formula; space group; system; functional; remark; result
wurtzite ZnO; P63mc; As on O's site, in its lowest form at each charge; DD-r²SCAN; not checked against measurements; "V_rel (q = +1, EF = VBM) 17.5 Å3; charge-state +1 relaxation volume, Fermi level pinned to the conduction band edge 20.0 Å3; ∂E^f/∂ε_biax, (001) plane, tensile ε > 0, q = +1, EF = VBM -218 meV/%; rate of change of the formation energy with uniaxial-stress tensile strain along [100], q = +1, Fermi energy at the valence band edge, lowest value over orientations -84 meV/%; max. dE_f/dε over orientations (uniaxial stress ∥ [100], tensile ε > 0, q = +1, EF = E_VBM) -47 meV/%"
clean W(110); -; "reaction Hf(NMe2)4 → C8H23HfN4* + H* (by C-H scission; Hf(NMe2)4 = tetrakis(dimethylamido)hafnium) at a full inhibitor layer of ethanethiol (bound by EtSH → C2H5S* + ½ H2; 6.1 per nm²), A = 1.48 nm² per cell"; r²SCAN+rVV10; "not checked against measurements; other bonds change too; the inhibitors move aside, over an unknown barrier"; energy of the adsorbed products relative to the separated reactants 1.34 eV
SiH2(NHtBu)2 adsorbed on Si(100)-(2×1), with one OH and one H on each dimer, and every OH on the same side of the row; -; 0.42 intact molecules per nm²; r²SCAN+rVV10; not checked against measurements; ΔE_ads (negative means binding) -0.98 eV
C–N bond cleavage in chemisorbed CN, leaving C and N adatoms on Co(0001); -; -; harmonic transition-state theory on rev-vdW-DF2; this method missed its lab check on barriers; "log10 of the rate constant of the forward reaction in s⁻¹ at 200 °C -6.4; log10 of the rate constant of the forward reaction in s⁻¹ at 300 °C -3.0; log10 of the rate constant of the forward reaction in s⁻¹ at 400 °C -0.7; lg(k_rev/s⁻¹) at 300 °C, site-normalised, unit coverages -0.7"
reactant complex of the gas-phase reaction Ru(dmbd)(CO)2 + Si(NH2)4 → RuH(NHSi(NH2)3)(dmbd)(CO)2; -; "singlet; second reactant: a molecular model of an amino group; surface modeled: silicon nitride; dmbd: 2,3-dimethylbutadiene"; r²SCAN-D4//ωB97X-D3(BJ); not checked against measurements; relative enthalpy ΔH at 298 K (isolated reactants taken as zero) -111.6 kJ mol⁻¹
the gas-phase dissociative ionization e⁻ + IrCp(OH2) → Ir(OH2) + Cp⁺ + 2 e⁻; -; -; PBE0-D3(BJ)//ωB97X-D3(BJ); "not checked against measurements; includes a large, rough spin-orbit shift; a ground state's spin is unsure"; thermochemical reaction threshold ΔE(0 K) 11.74 eV
RuCp2 adsorbed on hydroxylated α-Al2O3(0001), with 15.3 bridging OH per nm²; -; 0.73 intact molecules per nm²; r²SCAN+rVV10; -; "nearest nonbonded approach of adsorbate Ru to surface H 3.02 Å; largest change in Ru-C bond length on adsorption 0.017 Å"
RuAl(110) (clean surface); -; "Cl atom (in Cl2Sn; bonded to Sn, and to Ru of the surface) of reacted SnCl4 (split into Cl2Sn (on Ru) and 2 × Cl (on Al and Ru)), surface coverage 1.00 nm⁻²"; r²SCAN+rVV10; other products may be lower; "length of the Cl–Sn bond 2.52 Å; r(Cl_ads–Ru_surf) 2.48 Å; perpendicular height above the outermost heavy atom of the adsorbate-free substrate 2.6 Å"
amorphous Al2O3 film on bixbyite-phase In2O3(001); -; model's 10 O atoms bonded to two Al and two In in the amorphous Al2O3 in a stack; PBEsol on HSE06 geometries; "atoms' shifts narrowly missed their lab check; one small model of the interface; includes this model's interface dipole"; "mean initial-state O 1s binding-energy shift (relative to the mean line inside the bixbyite In2O3) 0.10 eV; lowest initial-state O 1s binding-energy shift (relative to the mean line inside the bixbyite In2O3) -0.39 eV; highest initial-state O 1s binding-energy shift (relative to the mean line inside the bixbyite In2O3) 0.51 eV"
otherwise uncovered (10-10) GaN at a lateral lattice strain of −3.0%; -; reaction CH3* + H* → CH4(g) (recombinative desorption) at two bonded surface atoms (Ga-CH3 and N-H), A = 1.24 nm² per surface cell; RPBE//r²SCAN+rVV10; not checked against measurements; "ΔE_rxn (separated products) 1.15 eV; surface reaction energy excluding product desorption 1.28 eV; E_des of the gaseous product -0.13 eV"
La-Rh compound La7Rh3; P63mc; after r2SCAN structural relaxation; r²SCAN+SOC; -; average Fermi velocity 2.09 ×10⁵ m/s
gaseous propionic acid (EtCOOH); -; C atom (bonded to 2 H and 2 C), free molecule; r²SCAN on r²SCAN+rVV10 geometries; -; "ground-state partial charge on C from Bader analysis 0.00 e; Bader charge on C in the core-hole state, including the charge of the hole -1.08 e"